## NH₂* → NH* + H* on the Sc/Si-terminated ScSi(010) surface (lattice constants c < a < b)
rev-vdW-DF2 results
transition-state N–H bond length for the bond being broken: 1.66 Å
magnitude of the imaginary vibrational wavenumber at the saddle point, slab kept rigid: 1175 cm-1
Q_ads^TS (Bader, net): -1.32 e
E_ZPE(TS) − E_ZPE(IS): -0.23 eV

## amorphous organosilicate dielectric (SiCOH) containing one -CH3 group per silicon atom (simulated as Si₂₂C₂₂O₃₃H₆₆), reaction Si-O + H2S → Si-SH + H-O of one molecule with one Si-O bond, at one 1.62 Å bond picked as typical, with the attacked Si bonded to 3 O and 1 C, and the leaving O to 2 Si at an angle of 148° to the bond
r²SCAN on r²SCAN+rVV10 geometries results
remark: the same calculation in r2SCAN+rVV10 missed its lab check on reaction energies; the glass is a bond-switching model
E(product) − E(empty glass) − E(free molecule): 1.12 eV

## amorphous In-Ga oxide (In:Ga = 1:1), O atom (of a hydroxyl; neighbours Ga at 1.92 Å (which has 4 O), In at 2.15 Å (4 O); H at 0.987 Å; 0.99 Å from the defect) at an O vacancy holding two H (charge +2; as one H on metal and a hydroxyl; the missing O was bonded to 3 In and 1 Ga; nearest metals In at 2.0 Å, In at 2.2 Å, Ga at 2.4 Å, In at 2.8 Å and In at 3.8 Å)
r2SCAN results
remark: such values missed their lab check; a learned potential made the glass
oxygen-17 quadrupolar coupling C_Q: 7.36 MHz
electric-field-gradient (EFG) asymmetry η: 0.31

## monoclinic HfO₂ (P2₁/c), nearest-neighbor S_O–Sr_Hf pair, in its lowest form at each charge
DD-r²SCAN results
remark: not checked against measurements
lowest principal elastic dipole moment at charge -2 and EF = Ev (positive sign: defect expands the lattice): 10.6 eV
middle of the three eigenvalues of the elastic dipole P, charge state q = -2, Fermi level pinned at the VBM, P > 0 for expansion: 30.4 eV
P1 in the -2 charge state for EF = Ev (elastic dipole principal values ordered P1 ≥ P2 ≥ P3, positive for dilatation of the crystal): 41.9 eV

## amorphous oxide with a metal composition of In:Ga:Zn = 3:1:1, In atom (bonded to 5 O; 3.67 Å from the defect) at an O vacancy with one H 2.2 Å away (charge -1; as H on metal; the missing O was bonded to 2 In and 1 Zn; the metals nearest to the vacant site are In at 1.6 Å, Zn at 1.7 Å, In at 2.4 Å, Ga at 3.3 Å and In at 3.5 Å)
r2SCAN results
remark: such values missed their lab check, which had only other elements; a learned potential made the glass; it may ionize in a larger cell; metals trap two of the electrons, and in HSE06 such forms are almost never as stable as charge +1
¹¹⁵In C_Q: 309 MHz
electric-field-gradient (EFG) asymmetry η: 0.55

## vitreous GeS₂, reaction Ge-S + NH3 → Ge-NH2 + H-S of one molecule with one Ge-S bond, at one 2.14 Å bond picked for a low transition state, with the attacked Ge bonded to 3 S, and the leaving S to 2 Ge at an angle of 100° to the bond
r²SCAN on r²SCAN+rVV10 geometries results
remark: barely checked against measurements; a learned potential made the glass; probably about 0.2 eV too low, to judge by coupled cluster on molecules; the attacked bond doesn't fully break
energy of the transition state with respect to the separated reactants (free molecule and glass): -0.06 eV
E_act with respect to the molecule's most favorable state next to the bond: 1.67 eV

## α-TeO2 (P41212), Li on Te's site, with the pure elements as reservoirs
rev-vdW-DF2 with HSE06 band edges results
remark: not checked against measurements
formation energy ΔEf with the Fermi level at the center of the bandgap: -0.63 eV
lowest-formation-energy charge state at midgap: -3 e

## amorphous InGaZnO4 of low density (5.53 g/cm³), O atom (bonded to 1 Ga and 3 Zn; 3.34 Å from the defect) at an O vacancy with one H 3.2 Å away (charge -1; as H on metal; the missing O was bonded to 3 In and 1 Ga; the metals nearest to the vacant site are Zn at 1.4 Å, In at 1.8 Å, In at 2.3 Å, Ga at 3.0 Å and Ga at 3.5 Å)
r2SCAN results
remark: not checked against measurements; a learned potential made the glass; metals trap two of the electrons, and in HSE06 such forms are almost never as stable as charge +1; includes a lasting rearrangement of the glass; without the cell's charged background, about 0.2 eV higher per unit of positive charge; with the core hole its sign may differ
O 1s binding energy shift in the initial-state approximation, relative to the O mean in the pristine film: 0.43 eV
O 1s binding energy shift without final-state effects, relative to the same atom in the absence of the defect: -0.18 eV

## amorphous oxide with a metal composition of In:Ga:Zn = 10:1:1, O atom (neighbours In at 2.04 Å (which has 5 O), In at 2.07 Å (5 O), In at 2.10 Å (5 O)), defect-free, quenched sample 4, 1 eV broadening, energy scale calibrated to ZnO's measured peak
LAK with a full core hole on r²SCAN geometries results
remark: not checked against measurements; a learned potential made the glass
absolute height of the 1st of 3 peaks in the oxygen K-edge absorption spectrum: 0.85 Mb
absolute height of the 2nd of 3 peaks in the oxygen K-edge absorption spectrum: 0.82 Mb
O K-edge XANES peak cross-section (peak 3 of 3): 0.34 Mb

## bixbyite-phase In₂O₃(111) after hydroxylation, with 3.4 OH/nm² in bridging positions, C atom (in C9H24HfN3; bonded to 3 H and N; C-N 1.45 Å) of the adsorbed product of the step O-H* + Hf(NEtMe)4 → O-Hf(NEtMe)3* + HNEtMe, coverage 0.56 per nm²
HSE06 ΔSCF on r²SCAN+rVV10 geometries results
remark: not checked against measurements; the product may have lower forms
core-level C 1s binding-energy shift relative to C bonded to 3 H and N in gaseous Hf(NEtMe)4, a mean over 4 such atoms: -1.31 eV

## CHC(ads) → C2(ads) + H(ads) on Al-terminated Ni₂Al₃(10-11)
rev-vdW-DF2 results
remark: this method missed its lab check
ETS − EIS, with the adsorbed reactant as initial state: 1.04 eV

## Rh(CH₂CHCH₂)(CO)₂* → Rh(CH₂CCH₂)(CO)₂* + H* step on a RhSi(011) surface (MnP type, b < a < c) terminated by Si and precovered with 12.6 Si atoms per nm², 1.58 nm² cell
rev-vdW-DF2 results
remark: the barrier may be too high, as the path starts above the reactants' lowest state; the search may have missed a lower arrangement of the layer
transition-state C–H bond length for the bond being broken: 1.67 Å
magnitude of the imaginary vibrational wavenumber at the saddle point, slab kept rigid: 621 cm-1
Q_ads^TS (Bader, net): -1.29 e
E_ZPE(TS) − E_ZPE(IS): -0.21 eV

## H-terminated Ge(111) (one H per surface Ge atom), etch step (*Ge)GeH3 + HF(g) + H2O(g) → *GeH + GeH3F(g) + H2O(g) (HF breaking the last Ge-Ge back bond, with H2O as the proton's relay), 1.25 nm² cell
HSE06-D3(BJ)//r²SCAN+rVV10 with a CCSD(T) cluster correction results
remark: r2SCAN+rVV10 missed its lab check on barriers
activation barrier relative to the adsorbed reactants: 1.90 eV
TS energy relative to isolated reactants: 1.29 eV
Ea,rev (from adsorbed products): 1.59 eV

## amorphous-phase Ga₂O₃, mean spectrum of 8 random O atoms, defect-free, quenched sample 5, 1 eV broadening, energy scale calibrated to ZnO's measured peak
r²SCAN with a full core hole results
remark: not checked against measurements; a learned potential made the glass
absolute height of the 1st of 2 peaks in the oxygen K-edge absorption spectrum: 1.00 Mb
absolute height of the 2nd of 2 peaks in the oxygen K-edge absorption spectrum: 0.70 Mb

## additional Br atom in a-TiSi, in one cell, at the most stable site, with nearby atoms Ti 2.49, Ti 2.51, Ti 2.55, Ti 2.60, Ti 2.68 Å away, without zero-point energy
PBEsol on rescaled r²SCAN geometries results
remark: not checked against measurements; a site's energy may be too low, if the glass itself settled; a most stable site has a host atom moved to another place, and a lower one may have been missed; a learned potential made the glass
energy change per atom on dissolving from Br₂ gas into the most stable site: 0.22 eV

## wurtzite GaN (P6₃mc), nearest-neighbor F_N–Mn_Ga pair, net spin 4 μB at charge 0 and 5 μB at charge -1
HSE06 results
remark: one charge is never the lowest (negative U); may be a broken-symmetry spin state; it has rearranged away from the named sites
(-1/0) thermodynamic transition level above the valence band edge: 2.91 eV
(-1/0) thermodynamic transition level below the conduction band edge: 0.30 eV